Simulation summary

[r2SCAN] Gd2CuSi3 (space group Fmmm), 155Gd Mössbauer spectrum: average isomer shift relative to the SmPd3 source = 0.58 mm/s
[r2SCAN] Gd3AsS5Cl2 (space group Cc), 155Gd Mössbauer spectrum: average isomer shift relative to the SmPd3 source = 0.58 mm/s
[r2SCAN] BaGd2ZnO5 (space group Pnma), 155Gd Mössbauer spectrum: average isomer shift relative to the SmPd3 source = 0.50 mm/s
[r2SCAN] Gd2Zr2O7 (gadolinium zirconate) (space group P2_1/c), 155Gd Mössbauer spectrum: average isomer shift relative to the SmPd3 source = 0.52 mm/s
[r2SCAN+rVV10] Rb2Gd2Te3S (space group P3m1), 155Gd Mössbauer spectrum: average isomer shift relative to the SmPd3 source = 0.54 mm/s
[r2SCAN] Gd3(BO3)S3 (space group P-1), 155Gd Mössbauer spectrum: average isomer shift relative to the SmPd3 source = 0.57 mm/s
[r2SCAN+rVV10] Gd3BiO4Br4 (space group Amm2), 155Gd Mössbauer spectrum: average isomer shift relative to the SmPd3 source = 0.53 mm/s
[r2SCAN+rVV10] Gd10C4Cl17 (space group P-1), 155Gd Mössbauer spectrum: average isomer shift relative to the SmPd3 source = 0.60 mm/s
[r2SCAN] Gd2ReB6 (space group Pbam), 155Gd Mössbauer spectrum: average isomer shift relative to the SmPd3 source = 0.41 mm/s
[r2SCAN] Gd6Ni2Sn (space group Immm), 155Gd Mössbauer spectrum: average isomer shift relative to the SmPd3 source = 0.14 mm/s
[r2SCAN] GdWO4Br (space group P-1), 155Gd Mössbauer spectrum: average isomer shift relative to the SmPd3 source = 0.58 mm/s
[r2SCAN] Gd3Ru2Ge3 (space group Cmcm), 155Gd Mössbauer spectrum: average isomer shift relative to the SmPd3 source = 0.40 mm/s